Calculated properties

Compound & Space group & Method & States at the Fermi level [per eV per atom] \\
\hline
AlHf$_2$Si$_3$ & Amm2, orthorhombic & r2SCAN & 0.24 \\